{"compound": "gas-phase reaction Ni(triaz)2 → Ni(triaz) + triaz", "system": "triaz: 1,3-diisopropyltriazenido", "method": "ωB97M(2)//PBE0-D3(BJ)", "remark": "not checked against measurements; a ground state's spin is unsure", "bond dissociation enthalpy at 298 K [kJ mol⁻¹]": 371.4}
{"compound": "Si(111) surface with each topmost Si atom bonded to one H atom", "system": "etch step (*Si)GeHCl2 + H2O(g) → *SiH + GeHCl2(OH)(g) (H2O breaking the last Ge-Si back bond), cell area 1.15 nm²", "method": "r2SCAN+rVV10", "remark": "this method missed its lab check on barriers", "activation energy Ea with respect to the adsorbed reactant state [eV]": 2.02, "transition-state energy relative to the separated reactants [eV]": 1.75, "E(TS) − E(adsorbed products) [eV]": 1.71}
{"compound": "a-InGaZnO₄ at a low density of 5.24 g/cm³", "system": "Zn atom (bonded to 3 O; 3.35 Å from the defect) at an O vacancy holding one H (charge -1; as H on metal; the missing O was bonded to 1 In, 1 Ga and 1 Zn; nearest metals Zn at 1.5 Å, Ga at 1.9 Å, In at 2.2 Å, Zn at 2.7 Å and In at 3.1 Å)", "method": "r2SCAN meta-GGA", "remark": "not checked against measurements; a learned potential made the glass; metals trap two of the electrons, and in HSE06 such forms are almost never as stable as charge +1; without the cell's charged background, about 0.2 eV higher per unit of positive charge; with the core hole its sign may differ", "initial-state Zn 1s core-level shift (CLS) from the mean Zn binding energy in the defect-free film [eV]": 0.29, "initial-state chemical shift of the Zn 1s XPS binding energy from the same atom's defect-free value [eV]": -0.04}
{"compound": "Al₃Cu₂", "space_group": "P3̄m1, no. 164", "system": "migration of a lattice Al atom into a neighboring V_Al site, 2.8 Å hop from the Al 2d site to a symmetry-equivalent site, Δr = (0.33, 0.67, 0.3) in fractional coordinates", "method": "RPBE", "remark": "not checked against measurements", "activation barrier for the jump [eV]": 0.42}
{"compound": "free-standing ZrO₂ slab (parent phase: polar orthorhombic Pca21, orientation: (100), cation layers: 6)", "system": "polar axis along c, 3 H₂O adsorbed on each surface per 26 Å² cell", "method": "one-shot HSE06 on r2SCAN+rVV10 orbitals and geometries", "remark": "not checked against measurements; some molecules are loosely bound and turn easily; sensitive to the arrangement of H; the k-mesh can miss a band edge", "ionization energy of the surface with the higher vacuum level [eV]": 7.45, "E_vac − E_VBM at the surface with the lower E_vac [eV]": 7.41, "electron affinity of the surface with the higher vacuum level [eV]": 1.67, "electron affinity Eea of the termination with the lower vacuum energy [eV]": 1.63, "calculated band gap (counting any surface states) [eV]": 5.78}
{"compound": "4H-SiC(0001), with one H on each top Si atom", "system": "reaction Si-H* + Hf(NMe2)4 → Si-Hf(NMe2)3* + HNMe2 (Hf(NMe2)4 = tetrakis(dimethylamido)hafnium), 0.98 nm² cell, gas at 10 Pa", "method": "transition-state theory on rev-vdW-DF2//r2SCAN+rVV10", "remark": "this method missed its lab check on sticking probabilities; from a constrained structure, not a true saddle; on the hexagonally stacked one of this polytype's two terraces; with estimated vibrations", "log10 of net reaction events per site per second at 150 °C, disregarding competing reactions": -11.0, "log10 of net reaction events per site per second at 250 °C, disregarding competing reactions": -9.9, "log10 of net reaction events per site per second at 350 °C, disregarding competing reactions": -9.2, "log10 of net reaction events per site per second at 450 °C, disregarding competing reactions": -8.6}
{"compound": "Al substituting for Hf paired with an O vacancy at the 180° domain wall on (010) in polar orthorhombic (Pca2₁) Hf₀.₅Zr₀.₅O₂", "system": "wall retaining the tetragonal pattern and polar-layer alignment, layer-by-layer cation order along [001], q = +1, defect at reduced coordinates (0, 0, 0) and (-0.25, -0.25, 0.25) of the nonpolar parent structure, 3-fold oxygen site, 53 Å² of wall per defect", "method": "HSE06 on r2SCAN+rVV10 geometries", "remark": "not checked against measurements; the wall slides freely from some places; uncorrected for its images' field, which can attract the wall", "E_bind (defect–wall, positive when attractive) [eV]": 1.110}
{"compound": "α-aluminium oxide", "system": "vanadium substitutional on Al, isotropic average, defect density 1e20 cm-3, -1 charge state, 3 unpaired spins, electron-phonon scattering not included", "method": "HSE06 (partly with r2SCAN force constants) + T-matrix and Boltzmann transport", "remark": "the same calculation in r2SCAN missed its lab check on dopants that give free carriers; leaves out scattering by the defect's spin or reorientation", "LTC at 300 K with the defect modelled solely by its mass difference ΔM [W m⁻¹ K⁻¹]": 35.2}
{"compound": "a-SiOₓ (x = 1.75, Si₄₀O₇₀ model)", "system": "reaction Si-O + H2O → Si-OH + H-O of one molecule with one Si-O bond, product of attack on a representative 1.62 Å Si–O bond, attacked Si initially coordinated by 4 O, leaving O by 2 Si at 127° to that bond", "method": "r2SCAN+rVV10", "remark": "the glass is a bond-switching model", "net Bader charge of the silicon atom under attack [e]": 3.25, "AIM charge on the departing oxygen atom [e]": -1.50, "Bader charge q of the O from the incoming molecule [e]": -1.47, "transferred-H Bader charge [e]": 0.69}
{"compound": "LuPdSn", "space_group": "P6̄2m, no. 189", "system": "at the r2SCAN equilibrium geometry", "method": "PBEsol + Boltzmann transport with a constant mean free path", "remark": "the same calculation in r2SCAN missed its lab check; so anisotropic that a polycrystal's value can lie far from the mean", "effective carrier density derived from the magnitude of the averaged Hall coefficient at 295 K [×10²² cm⁻³]": 0.772, "Hall-effect mobility at 295 K per nm of carrier mean free path [cm2/V·s]": 3.72}
{"compound": "methyl-terminated amorphous SiO₂ with residual OH (2.8 Si-CH₃ and 1.4 OH per nm²), a model of SiOCH", "system": "H2O adsorbed on a full inhibitor layer of butylphosphonic acid (bound by BuPO3H2 + OH* → PC4H10O3* + H2O; 0.7 per nm²), 1.45 nm² supercell, gas pressure 10 Pa", "method": "transition-state theory on HSE06-D3(BJ)//r2SCAN+rVV10", "remark": "r2SCAN+rVV10 missed its lab check on layers' densities and losses; one patch of a glass that a learned potential made; the slab may have a lower form", "log10 of the equilibrium fractional coverage of the molecular (non-dissociated) precursor state at 250 °C, ignoring its reactions": -7.2}
{"compound": "bare TiN(100)", "system": "reaction [C6H6N]* + SiH2I2 → I* + [C6H6N]SiH2I* at a full inhibitor layer of aniline (bound by aniline → C6H6N* + ½ H2; 4.5 per nm²), less one molecule per cell,, 1.78 nm² cell, gas at 10 Pa", "method": "transition-state theory on optB88-vdW//r2SCAN+rVV10", "remark": "not checked against measurements; with estimated vibrations", "common logarithm of the forward reaction rate coefficient (per second, from the adsorbed state) at 400 °C": 3.7}
{"compound": "pair of neutral Be and Cd atoms in vacuum", "system": "lowest state found, E(AB) − E(A) − E(B)", "method": "scalar-relativistic r2SCAN", "remark": "not checked against measurements", "interaction energy at a separation of 2.6 Å [eV]": -0.127}
{"compound": "HBr/m-HfO₂(1̄11) at a coverage of 0.8 HBr per nm², starting from the clean surface", "system": "1.31 nm² supercell", "method": "RPBE//r2SCAN+rVV10", "shift of the vacuum level from the unmodified surface, relative to the potential deep in the slab [eV]": 0.17}
{"compound": "cobalt (0001) with 100% of its fcc hollows filled by adsorbed H", "system": "(dimethylamino)trimethylsilane adsorbed, surface cell area 0.84 nm²", "method": "rev-vdW-DF2//r2SCAN+rVV10", "remark": "not checked against measurements", "molecular ΔE_ads (negative for binding) [eV]": -0.58}
{"compound": "Mo(110) with 3.6×10¹⁴ F/cm² on its terrace", "system": "etch step *MoF + *F → MoF2(g) (the Mo is an adatom, and takes F from the terrace), 1.12 nm² supercell", "method": "r2SCAN+rVV10", "remark": "not checked against measurements", "E_rxn to the adsorbed product state [eV]": 0.25, "reaction energy, final state the adsorbed product in its most stable form found [eV]": -0.17}
{"compound": "bond scission in adsorbed SiCH₃ yielding CH₃* + Si* on the Ni/Si termination of NiSi(111)", "method": "rev-vdW-DF2", "remark": "not checked against measurements", "ΔEr (each adsorbed species calculated separately) [eV]": -0.27}
{"compound": "bixbyite indium sesquioxide", "system": "B substitutional on O (BO), each chemical potential set to the energy per atom of the pure element", "method": "r2SCAN with HSE06 band edges", "remark": "an unsure finite-size correction; not checked against measurements", "formation energy ΔEf with the Fermi level at the center of the bandgap [eV]": -1.13, "defect charge state q (EF at midgap) [e]": 5}
{"compound": "indium(III) arsenide", "system": "Cl substitutional on As (ClAs), q = +2, defect density 1×10²⁰ cm⁻³, without phonon-carrier scattering", "method": "PBEsol (partly with r2SCAN force constants) + T-matrix and Boltzmann transport", "remark": "the same calculation in r2SCAN missed its lab check on dopants that give free carriers; the host's gap nearly or wholly closes in this functional", "LTC at 300 K with the defect modelled solely by its mass difference ΔM [W m⁻¹ K⁻¹]": 19.6}
{"compound": "Cd₂Ga₂Sr", "space_group": "I4/mmm, no. 139", "system": "at the r2SCAN equilibrium geometry", "method": "PBEsol + Boltzmann transport with a constant mean free path", "remark": "the same calculation in r2SCAN missed its lab check", "effective carrier density derived from the magnitude of the averaged Hall coefficient at 295 K [×10²² cm⁻³]": 3.59, "Hall-effect mobility at 295 K per nm of carrier mean free path [cm2/V·s]": 1.20}
{"compound": "gaseous CrF4", "method": "ωB97M(2)//PBE0-D3(BJ)", "relative energy of the broken-symmetry singlet (triplet = 0) [kJ mol⁻¹]": 56.1}
{"compound": "Al₃Hf", "space_group": "I4/mmm, no. 139", "system": "Hf self-interstitial (Hfᵢ), tI8 (D0_22) structure, in an interstitial hole, non-split, lowest formation energy among the sites found", "method": "RPBE + dilute-defect thermodynamics with r2SCAN vibrations", "remark": "not checked against measurements", "base-10 logarithm of the equilibrium number of defects per lattice site at 400 °C in the stoichiometric compound": -25.7, "log10 of the equilibrium defect concentration per lattice site at 400 °C with 0.2 at.% excess Al": -33.5, "log10 of the equilibrium defect concentration per lattice site at 400 °C with 0.2 at.% excess Hf": -21.6}
{"compound": "zinc-doped GaAs (F-43m) with a dopant concentration of 8.1×10²⁰ atoms/cm³ (3.7% of the gallium replaced)", "system": "periodic neutral impurities, r2SCAN lattice of the undoped host, spin-orbit coupling neglected", "method": "TASK on r2SCAN geometries", "remark": "not checked against measurements", "height of the valence-band maximum (VBM) above the Fermi energy [eV]": 0.259, "height of the conduction-band minimum (CBM) above the Fermi energy [eV]": 1.763}
{"compound": "zinc(II) oxide", "space_group": "P6₃mc, no. 186", "system": "1/3[11̄00](0001) slip, glide set, 3% normal compression of the slip plane, enthalpy-type fault energy at the fixed normal stress this strain produces", "method": "HSE06 on r2SCAN geometries", "remark": "not checked against measurements", "γus (normal relaxation only) [mJ/m²]": 1196, "GSFE at full slip (normal relaxation only) [mJ/m²]": 106}